First-principles data

hybrid DFT (HSE06) predicts that a neutral Cu vacancy (site 2 of 4) in Au3Cu4InSn8 (P3m1) (48-atom cell, from the pure elements) (remark: doubtful: it includes the strain energy of another functional's geometry) has a formation energy of 0.32 eV. GAM gives In(As)⁰ (next to 4 Ga and 2 In) in As2 Ga3 In4 Sb5 (P1) (28-atom host supercell, chemical potentials taken from the elemental phases) (remark: doubtful: it includes the strain energy of another functional's geometry) a formation energy of 0.49 eV. r²SCAN+rVV10 gives V(Fe)⁰ in Fe2 O9 Sn1 Sr3 (P-3) (45-atom host supercell, chemical potentials taken from the elemental phases) (remark: doubtful: it includes the strain energy of another functional's geometry) a formation energy of 7.36 eV. hybrid DFT (HSE06) predicts that V(Se)⁰ (site 2 of 2) in Cd4 Mg1 S3 Se2 (P1) (30-atom host supercell, chemical potentials taken from the elemental phases) (remark: doubtful: it includes the strain energy of another functional's geometry) has a formation energy of 2.65 eV. MACE-MPA-0 (machine-learned potential) predicts that V(Cr)⁰ (site 1 of 2) in Cr1 Ir2 Rh1 (Amm2) (32-atom host supercell, chemical potentials taken from the elemental phases) has a formation energy of 2.67 eV. MACE-MPA-0 (machine-learned potential) gives a neutral Fe vacancy (site 1 of 3) in Fe3Co (Cmmm) (32-atom cell, Co-rich) a formation energy of 2.12 eV. PET-MAD-S 1.6 (machine-learned potential) predicts that V(Pb)⁰ (site 2 of 6) in Pb8 Se3 Te5 (Pmm2) (32-atom host supercell, chemical potentials taken from the elemental phases) has a formation energy of 1.09 eV. DFT-PBEsol gives a neutral Sn-on-Hf antisite in HfPdSn (P63mc) (36-atom cell, from the pure elements) a formation energy of 2.03 eV.